Computed values

| formula | symmetry | system | theory | ²⁷Al nuclear quadrupole coupling constant (NQCC) [MHz] | Voronoi spin population of the atom [electrons] |
|---|---|---|---|---|---|
| α-Al2O3 | R-3c | Ru on Al's site, charge 0, spin 1/2, about C3 symmetry, nucleus: Al with 6 O at 1.84 to 2.02 Å, 2.67 Å from the atom with the most spin | PBEsol on HSE06 geometries | 4.04 | 0.004 |
| aluminium nitride | - | Sc_Al–Mg_Al pair, charge 0, spin 1/2, about Cs symmetry, nucleus: Al with 4 N at 1.87 to 1.90 Å, 1.9 Å from the atom with the most spin | PBEsol on HSE06 geometries | 4.80 | -0.002 |